DFT results

Sc₅Ga₂Bi₂ [Cmce]; GGA-PBEsol; energy of formation: -0.71 eV per atom
Sc2Se2S [Fddd]; r²SCAN; energy of formation: -2.04 eV per atom
Lu₂O₂(O₂) [C2/m]; r²SCAN; shear modulus: 78 GPa; Young's modulus: 203 GPa
HgSb₂ [I4₁22]; HSE06 with spin-orbit coupling; band gap by HSE06 with spin-orbit coupling: 0.00 eV; inversion energy by HSE06 (negative if inverted): -0.30 eV
Heusler ScPd₂In; isotropic Eliashberg theory in r²SCAN; superconducting temperature by isotropic Eliashberg theory: 0.4 K
digallium pentatelluride [I4/m]; a fit to the RPA's screening (on r²SCAN's bands); inverse range of the screening: 1.16 Å⁻¹
Er₆Ga₂Al [Immm]; r²SCAN+rVV10; energy of formation: -0.49 eV per atom
MgGa₂SiN₄ [I4̄2m]; r²SCAN; lattice thermal conductivity in its best direction at 300 K by the Boltzmann equation in r2SCAN: 88.92 W/(m K)
D019 Fe₃Sn [P6₃/mmc]; G₀W₀@PBEsol; lifetime of electrons at 2 eV by G0W0 from PBEsol: 2.5 fs; inelastic mean free path of electrons at 2 eV by G0W0 from PBEsol: 0.9 nm; inelastic mean free path of electrons at 5 eV by G0W0 from PBEsol: 1.0 nm; lifetime of holes at 2 eV by G0W0 from PBEsol: 3.3 fs; inelastic mean free path of holes at 2 eV by G0W0 from PBEsol: 0.4 nm; ratio of majority to minority electrons' paths at 2 eV by G0W0 from PBEsol: 10.8
Bi₂Te [P3̄m1]; DFT-LDA; volume: 33.0 Å³ per atom
ZnAlAsS [R3m]; HSE06+D3; computed least direct gap: 2.34 eV; density: 4.00 g/cm³; energy above competing phases: 3 meV/atom
zinc-blende BePo [F-43m]; DD-r²SCANH with spin-orbit coupling; excess of the least direct gap over the band gap by DD-r2SCANH: 0.34 eV
La2ThSe5 [Pnma], (001) surface; r²SCAN; surface energy: 0.46 J/m²
ZrCuSiAs-type LaZnAsO [P4/nmm]; r²SCANh; net moment: 0.00 μB per atom
Mn₆Fe₇ (0001) surface [R3̄m]; r²SCAN; surface energy: 2.11 J/m²
Cu₂BeSiTe₄ [I4̄], temperature: 300; r²SCAN+rVV10; lattice thermal conductivity in its best direction at 300 K by the Boltzmann equation in r2SCAN: 12.67 W/(m K); mean lattice thermal conductivity with one isotope of each element at 300 K by the Boltzmann equation in r2SCAN: 13.05 W/(m K); share of the heat-carrying phonons' scattering that is by four-phonon collisions at 300 K by the Boltzmann equation in r2SCAN: 13.1 %; free path beyond which half of the heat is carried at 300 K by the Boltzmann equation in r2SCAN: 174.9 nm; lattice thermal conductivity along a at 300 K by the Boltzmann equation in r2SCAN: 12.67 W/(m K); lattice thermal conductivity along b at 300 K by the Boltzmann equation in r2SCAN: 12.67 W/(m K)
CrVO4-type indium phosphate [Cmcm]; HSE; computed least direct gap: 4.83 eV
thallium(I) trithiocarbonate [C2/c]; HSE; volume: 30.4 Å³ per atom
LuSe₂ [C2/m]; HSE; computed band gap: 1.61 eV
chromium uranate [Pbcn]; r²SCAN; largest atomic moment: 2.34 μB; magnetisation: 0.64 T; lead of parallel spins over the best other order: 5 meV per magnetic atom
orthorhombic nickel(II) arsenate; r²SCAN+U+rVV10; bulk modulus: 156 GPa
Na₂Cu₅Si₄O₁₄ [P1̄]; r²SCAN+U; shear modulus: 42 GPa; Young's modulus: 104 GPa
stannite CuZn₂GaSe₄; r²SCAN+rVV10; computed least direct gap: 1.04 eV
AgCuZnSnTe₄ [I4̄], temperature: 300; r²SCAN; lattice thermal conductivity along c at 300 K by the Boltzmann equation in r2SCAN: 3.34 W/(m K)